Simulation summary

## chalcopyrite MgSiP2 (space group I-42d)
QSGW results
smallest direct gap from quasiparticle self-consistent GW: 2.62 eV
experiment: band gap 2.03 eV (chalcopyrite)